{"compound": "bare a-Al2O3", "system": "reaction MoCl5 → MoCl4* + Cl*, 1.11 nm² cell, gas at 10 Pa", "method": "transition-state theory on r2SCAN+rVV10", "remark": "this method missed its lab check on sticking probabilities; an upper limit; no saddle was found; one patch of a glass that a learned potential made", "log10 γ (γ = reaction probability per collision) at 250 °C": 0.0}